Calculated properties

| Compound | Symmetry | Case | Method | Remark | Result |
|---|---|---|---|---|---|
| the reactant complex of the gas-phase protolysis Mo(NH2)2Cl2 + NH3 → Mo(NH2)3Cl + HCl | - | triplet | PW6B95-D3(BJ)//ωB97X-D3(BJ) | not checked against measurements | 298 K enthalpy referenced to the isolated reactants -115.3 kJ mol⁻¹ |
| amorphous InGaZnO4 with 6.9 OH per nm² | - | C atom (in C6H17N2OZr; bonded to 3 H and N; one of 2 alike) of the adsorbed product of the step O-Zr(NEtMe)3* + H2O → O-Zr(NEtMe)2(OH)* + HNEtMe (earlier: Zr(NEtMe)4 binds at O-H and loses NEtMe as HNEtMe), coverage 0.86 per nm² | PBEsol ΔSCF on r2SCAN+rVV10 geometries | not checked against measurements; one small patch, and a learned potential made the glass; the surface is metastable, as it has a lower form; the product may have lower forms | carbon 1s core-level binding-energy shift relative to gas-phase TEMAZ C bonded to 3 H and N, averaged over 4 atoms -0.38 eV |
| AlOs | Pm-3m | vacancy-mediated migration of Sb, on Al's site, paired with a vacancy of Al | optB86b-vdW on r2SCAN geometries | the same calculation in r2SCAN missed its lab check; an upper bound | diffusion activation energy at constant vacancy concentration 3.29 eV |
| atomic Cl on the Si/Ti-terminated C54-TiSi2(131) surface | - | axes a < b < c, 1.4 Cl atoms/nm², most stable site | rev-vdW-DF2 | this method missed its lab check on pure metals | E_ads (Cl, ref. HCl − ½ H2 gas), negative if exothermic -2.02 eV |
| a-In–Ga–Zn–O with cation ratio In:Ga:Zn = 5:1:3 | - | O atom (bonded to 1 In, 1 Ga and 2 Zn; 4.00 Å from the defect) at interstitial H (charge -1; as a hydroxyl; nearest metals In at 2.5 Å, In at 2.6 Å, In at 2.6 Å, Ga at 2.7 Å and Zn at 3.0 Å) | DFT-r2SCAN | such values missed their lab check; a learned potential made the glass; it may ionize in a larger cell; metals trap two of the electrons, and in HSE06 such forms are almost never as stable as charge +1 | ¹⁷O NMR quadrupolar coupling parameter C_Q -2.71 MHz; asymmetry ηQ of the quadrupole coupling tensor 0.62 |
| CdTe (F-43m) with N on 3.12% of the Te sites (4.5×10²⁰ cm⁻³) | - | periodic array of neutral dopants, at the undoped r2SCAN+rVV10 lattice, no spin-orbit coupling | DFT-r2SCAN | the same calculation in HSE06 missed its lab check | calculated hole-induced band gap change in the pristine host (jellium model, equal carrier density) 0.014 eV; absorption-edge blueshift for the pristine host with as many holes and a uniform compensating background 0.261 eV; optical effective mass of the undoped host with the same number of holes in a jellium background 0.617 m_e; ħω_p (unscreened, undoped host with jellium background, equal hole density) 1.00 eV |
| amorphous In-Ga-Zn oxide (In:Ga:Zn = 1:3:6) | - | O atom (of those within 4 Å) whose 1s level changes most at interstitial H (charge -1) | HSE06 ΔSCF on r2SCAN geometries | not checked against measurements; a learned potential made the glass; without the cell's charged background, about 0.2 eV higher per unit of positive charge; some sites include a lasting rearrangement of the glass; most sites probably have a lower form | ΔEB(O 1s) relative to the O average in the defect-free film (mean of the 3 sites coordinated to 1 In, 1 Ga and 1 Zn) -0.47 eV; O 1s BE shift vs. the defect-free film's O mean (average of the 3 sites with 4 Zn as bonded neighbors) -0.69 eV |
| β-CSi | - | F incorporated on the C sublattice (FC), charge +2, 1 unpaired electron, no free-carrier scattering, 1e20 defects/cm³ | r2SCAN + T-matrix and Boltzmann transport | this method missed its lab check on dopants that give free carriers; leaves out scattering by the defect's spin or reorientation; rough, as an atom is too loosely held to be harmonic | mean rate of pure mass-difference scattering of phonons by defects at 2 THz 0.0041 ns⁻¹; mean rate of pure mass-difference scattering of phonons by defects at 3 THz 0.022 ns⁻¹; mean rate of pure mass-difference scattering of phonons by defects at 4 THz 0.075 ns⁻¹; mean rate of pure mass-difference scattering of phonons by defects at 6 THz 0.48 ns⁻¹; mean rate of pure mass-difference scattering of phonons by defects at 8 THz 2.3 ns⁻¹; mean rate of pure mass-difference scattering of phonons by defects at 12 THz 2.6 ns⁻¹ |
| a Si dangling bond (backed by two O and one Si) near the interface of SiO2 on Si(111) | - | 1.4 Å into the amorphous SiO2 from interface 1, total charge 0, reaction: Si• + HCl → Si-Cl + H | DFT-HSE06 | one path at one site in one model; the released atom ends up bonded, not free; an end point may not be fully relaxed; not checked against measurements | relative energy of the final state (zero: separated neutral dangling bond and HCl gas molecule) -0.67 eV |
| gaseous TiF2(NMe2)2 | - | name: bis(dimethylamido)difluorotitanium | G0W0@ωB97X-D3(BJ)//ωB97X-D3(BJ) | not checked against measurements | binding energy of occupied level 13 counted down from the HOMO, degenerate levels counted once 15.4 eV; binding energy of occupied level 14 counted down from the HOMO, degenerate levels counted once 15.7 eV; binding energy of occupied level 15 counted down from the HOMO, degenerate levels counted once 15.8 eV; binding energy of occupied level 16 counted down from the HOMO, degenerate levels counted once 16.2 eV; binding energy of occupied level 17 counted down from the HOMO, degenerate levels counted once 20.2 eV; binding energy of occupied level 18 counted down from the HOMO, degenerate levels counted once 23.2 eV |
| Ta(110) clean surface | - | reaction WCl5 → WCl4* + Cl* (dissociative adsorption), 1.23 nm² cell | r2SCAN+rVV10 | other bonds change too | zero-point energy correction to the reaction energy from the separated reactants to the product 0.03 eV |
| regular Ge-Ge bond site in the near-interface region of Ge(001) with a nitrided GeO2 dielectric | - | 1.1 Å into the Ge from interface 2, at a site bonded to 3 Ge + 1 N, Fermi level at the VBM of Ge | DFT-r2SCAN | one site in one model; its rebonding leaves an atom further out short of a bond; not checked against measurements | energy to form charge state +1 from the neutral as-built site 1.34 eV |
| the reaction HfCpCl* → Hf(Cp)* + Cl* on Hf/N-terminated HfN(100) | - | - | rev-vdW-DF2 | this method puts whole depositions too far uphill | surface reaction energy ΔE, each adsorbate in its own cell 0.79 eV |
| rutile GeO2 | P4_2/mnm | defect pair of As incorporated on the Ge sublattice and Al incorporated on the Ge sublattice (AsGe–AlGe), charge 0, atom: As with 6 O at 1.80 to 1.87 Å, part of the defect | r2SCAN ΔSCF | such values missed their lab check | As 3d binding energy minus that of arsenic substituting for germanium in charge state +1 -0.42 eV; initial-state term of ΔEB(As 3d) (reference: As on the Ge site, defect charge +1) -0.44 eV; final-state contribution to the As 3d core-level shift relative to As on the Ge site in charge state +1 0.02 eV |
| intermediate in the gas-phase exchange of ligands between HfHI3 and BH3 to give HfH2I2 and BH2I | - | singlet, with both the old and the new bonds | PBE0-D3(BJ)//ωB97X-D3(BJ) | not checked against measurements | 298 K enthalpy referenced to the isolated reactants -113.4 kJ mol⁻¹ |
| amorphous In-Ga-Zn oxide (In:Ga:Zn = 1:3:2) | - | O atom (neighbours Ga at 1.87 Å (which has 4 O), Zn at 1.89 Å (3 O), In at 2.08 Å (5 O); 3.74 Å from the defect) at an O vacancy holding one H (charge -1; as H on metal; the missing O was bonded to 2 In, 1 Ga and 1 Zn; nearest metals Ga at 2.1 Å, In at 2.2 Å, Zn at 2.2 Å, In at 2.4 Å and Zn at 3.2 Å) | LAK ΔSCF on r2SCAN geometries | not checked against measurements; a learned potential made the glass; it may ionize in a larger cell; metals trap two of the electrons, and in HSE06 such forms are almost never as stable as charge +1; without the cell's charged background, about 0.2 eV higher per unit of positive charge | O 1s core-level shift (CLS) from the mean O binding energy in the pristine film -0.38 eV |
| short-circuited Pd(111)/wurtzite Ga0.67Sc0.33N(0001)/Pd(111) capacitor | - | 8 cation planes thick, ordered alloy with zigzag chains of the rarer cation, fcc Pd strained to fit the film, abrupt single-domain model | r2SCAN+rVV10 | not checked against measurements | out-of-plane internal field E_int in the film (positive if parallel to the polarization) -0.9 MV/cm |
| out-diffusion of oxygen at the (10-11) face of ruthenium | - | the most weakly bound atom of an adsorbed layer of 4.5 O atoms/nm² (3 per cell), with the others left on the surface, from its most stable site 2.15 to 4.3 Å deep to that up to 2.15 Å deep | BEEF-vdW on rescaled rev-vdW-DF2 geometries | not checked against measurements | Ea (overall, without ZPE) 1.37 eV |
| P at the coincidence interface between Ir(111) and bilayer graphene | - | most stable site, one solute atom per 0.83 nm², matched at 13:16 surface cells, rotated by 13.9°, graphene strained by -0.5% and -0.5% | r2SCAN+rVV10 | an idealized interface, with no sites tried inside the graphene | nearest Ir neighbor distance of the P solute 2.20 Å; nearest C neighbor distance of the P solute 2.40 Å; P solute charge from Bader analysis 0.36 e; local magnetic moment of the P solute from Hirshfeld analysis 0.00 Bohr magnetons; V_Vor(P solute) 15.6 Å^3 |
| F diffusion along the Σ5 (210)[001] symmetric tilt grain boundary in fcc Rh | - | - | RPBE | the same calculation in r2SCAN missed its lab check | segregation energy, E_seg, with respect to the most stable bulk site in Rh (negative for attraction) -1.23 eV |
| a-In–Ga–Zn–O with cation ratio In:Ga:Zn = 2:1:1 | - | In atom (bonded to 6 O; to 5 O without the defect; 3.33 Å from the defect) at an O vacancy with one H 3.1 Å away (charge -1; as H on metal; the missing O was bonded to 1 Ga and 2 Zn; the metals nearest to the vacant site are Zn at 1.6 Å, Ga at 1.6 Å, Zn at 2.2 Å, Zn at 2.6 Å and In at 3.3 Å) | HSE06 on r2SCAN geometries | such values missed their lab check, which had only other elements; a learned potential made the glass; the structure isn't a minimum in HSE06; it may ionize in a larger cell; metals trap two of the electrons, and in HSE06 such forms are almost never as stable as charge +1; the sign means little, as η is near 1 | QCC C_Q for In-115 -178 MHz |
| (110) surface of tungsten carrying 0.9 F per nm² on the terrace | - | etch step *WOF2 + *F → WOF3(g) (the W is an adatom, and takes F from the terrace), 1.13 nm² cell | r2SCAN+rVV10 | the open-shell product is less sure | ZPE correction to the reaction energy with products fully separated -0.02 eV |
| a-Ta3N5 | - | reaction Ta-N + NH3 → Ta-NH2 + H-N of one molecule with one Ta-N bond, at one 2.04 Å bond picked as typical, with the attacked Ta bonded to 6 N, and the leaving N to 4 Ta at angles of 99°, 112° and 127° to the bond | r2SCAN+rVV10 | not checked against measurements; a learned potential made the glass; other bonds change too; the search is unsure in glasses with a metal | pre-reactive complex energy relative to the separated reactants (free molecule and empty glass) -0.64 eV |
| the aqueous cleavage of the Si-O bond of SiF2-O in the ring SiF2O(SiH2O)3 (a cluster model of SiO2) by H3PO4 | - | 3 further explicit waters, etchant at 1 mol/L, associative path | ωB97M-V/SMD//B3LYP-D4 | this method missed its lab check | relative electronic energy of the pre-reactive complex (separated reactants set to zero) -56.4 kJ mol⁻¹; ΔE‡_el (separated reactants → TS1, Si-O bond formation) -51.7 kJ mol⁻¹; electronic energy ΔE of the first intermediate (an adduct) with the separated reactants as zero -51.7 kJ mol⁻¹; electronic energy of the second intermediate (adduct) relative to the isolated reactants -23.7 kJ mol⁻¹; ΔE(TS3, Si–O cleavage) relative to isolated reactants -16.5 kJ mol⁻¹; Eel(product complex) − Eel(separated reactants) -28.9 kJ mol⁻¹ |